With r²SCAN+rVV10 on r²SCAN geometries, we obtain for the recoil ejection of HfF2 from the surface of a-HfO$_{2}$ with OH at 6.7 per nm², then fluorine-substituted (F for OH, 3.3 per nm²) (kick along the outward normal to the group HfF2 as a whole with ligands that it shared with its neighbours, which has 4 Hf-O and 1 F-Hf bonds to the surface and whose Hf lies 1.91 Å below the highest atom, 1.19 nm² cell at 0 K) (remark: not checked against measurements; a learned potential made the glass) an energy required to fully detach neutral HfF$_{2}$ without re-optimisation of either fragment of 17.11 eV.
With r²SCAN+rVV10 on r²SCAN geometries, we obtain for the recoil ejection of CuH from the surface of initially clean Cu(111) surface with H at a coverage of 4.6 × 10¹⁴ cm⁻² (kick along the outward normal to the group CuH as a whole with ligands that it shared with its neighbours, which has 9 Cu-Cu, 1 Cu-H and 2 H-Cu bonds to the surface and whose Cu lies 0.91 Å below the highest atom, 0.66 nm² cell at 0 K) (remark: the same calculation in r2SCAN missed its lab check on differences between elements' cohesive energies) an energy required to fully detach neutral CuH without re-optimisation of either fragment of 5.31 eV.
Calculations on the recoil ejection of O from the surface of initially clean TiN(100) surface with O added to a coverage of 16.8 × 10¹⁴ cm⁻² (kick along the outward normal to the O atom, which has 2 O-Ti bonds to the surface and lies 3.24 Å below the highest atom, 0.71 nm² cell at 0 K) with DFT-r2SCAN (remark: not checked against measurements) yield an energy required to fully detach neutral O without re-optimisation of any atomic positions of 8.65 eV.
With DFT-r2SCAN, we obtain for the recoil ejection of AlF2 from the surface of initially clean Al(110) surface with F at a coverage of 4.4 × 10¹⁴ cm⁻² (kick along the outward normal to the group AlF2 as a whole, which has 2 Al-F bonds to the surface and whose Al lies 1.43 Å below the highest atom, 0.90 nm² cell at 0 K) (remark: this method missed its lab check on differences between elements' cohesive energies) an energy required to fully detach neutral AlF$_{2}$ without re-optimisation of either fragment of 4.45 eV.
With DFT-r2SCAN, we obtain for the recoil ejection of AlF from the surface of fluorinated α-Al2O3(0001), with 15.3 bridging F per nm², then modified (O replaced by 2 F: 0.7 per nm²) (kick along the outward normal to the group AlF as a whole, which has 3 Al-F bonds to the surface and whose Al lies 1.63 Å below the highest atom, 1.37 nm² cell at 0 K) (remark: not checked against measurements) an energy required to fully detach neutral AlF without re-optimisation of either fragment of 13.19 eV.
With r²SCAN+rVV10 on r²SCAN geometries, we obtain for the recoil ejection of H2O from the surface of amorphous SiO$_{2}$ bearing free OH, reconstructed and then loaded with 2.8 HCl per square nanometre (kick along the outward normal to the group H2O as a whole, which has no covalent bonds to the surface and whose O lies 0.83 Å below the highest atom, 1.45 nm² cell at 0 K) (remark: not checked against measurements; a learned potential made the glass) an energy required to fully detach neutral H$_{2}$O without re-optimisation of either fragment of 1.10 eV.
With PBEsol on r²SCAN geometries, we obtain for the recoil ejection of SiF from the surface of (100) face of silicon, 2×1 reconstructed and covered with one chlorine per dimer atom, after 0.8 chlorine atoms per square nanometer are swapped for fluorine (kick along the outward normal to the group SiF as a whole, which has 3 Si-Si bonds to the surface and whose Si lies 1.95 Å below the highest atom, 1.18 nm² cell at 0 K) (remark: the same calculation in r2SCAN missed its lab check on differences between elements' cohesive energies) an energy required to fully detach neutral SiF without re-optimisation of either fragment of 6.17 eV.
Calculations on the recoil ejection of SiHO from the surface of Si$_{0.5}$Ge$_{0.5}$(100)-(2 × 1) with singly H-capped dimer atoms and 1.6 × 10¹⁴ cm⁻² of added O (kick along the outward normal to the group SiHO as a whole with ligands that it shared with its neighbours, which has 2 Si-Ge and 1 O-Si bonds to the surface and whose Si lies 1.36 Å below the highest atom, 1.22 nm² cell at 0 K) with r²SCAN+rVV10 on r²SCAN geometries (remark: not checked against measurements) yield an energy required to fully detach neutral SiHO without re-optimisation of either fragment of 7.65 eV.
Calculations on the recoil ejection of W from the surface of initially clean W(110) surface with O at a coverage of 3.5 × 10¹⁴ cm⁻² (kick along the outward normal to the W atom, which has 10 W-W and 1 W-O bonds to the surface and lies 1.15 Å below the highest atom, 0.85 nm² cell at 0 K) with DFT-r2SCAN (remark: this method missed its lab check on differences between elements' cohesive energies; the free atom's calculated spin isn't the real one's) yield an energy required to fully detach neutral W without re-optimisation of any atomic positions of 10.55 eV.
With r²SCAN+rVV10 on r²SCAN geometries, we obtain for the recoil ejection of O from the surface of fluorinated wurtzite ZnO(0001), with 5.6 bridging F per nm² (kick along the outward normal to the O atom, which has 4 O-Zn bonds to the surface and lies 1.69 Å below the highest atom, 1.08 nm² cell at 0 K) (remark: not checked against measurements) an energy required to fully detach neutral O without re-optimisation of any atomic positions of 7.06 eV.
With RPBE on r²SCAN geometries, we obtain for the recoil ejection of F from the surface of initially clean asymmetric-dimer Ge(100)-p(2×2) with HF added to a coverage of 1.6 × 10¹⁴ cm⁻² (kick along the outward normal to the F atom, which has 1 F-Ge bond to the surface and is outermost, 1.28 nm² cell at 0 K) (remark: the same calculation in r2SCAN missed its lab check on differences between elements' cohesive energies) an energy required to fully detach neutral F without re-optimisation of any atomic positions of 4.67 eV.
Calculations on the recoil ejection of O from the surface of fluorinated bixbyite-phase In$_{2}$O$_{3}$ (111) surface with 3.4 bridging F per nm² (kick along the outward normal to the O atom, which has 4 O-In bonds to the surface and lies 1.83 Å below the highest atom, 1.78 nm² cell at 0 K) with PBEsol on r²SCAN geometries (remark: not checked against measurements) yield an energy required to fully detach neutral O without re-optimisation of any atomic positions of 6.58 eV.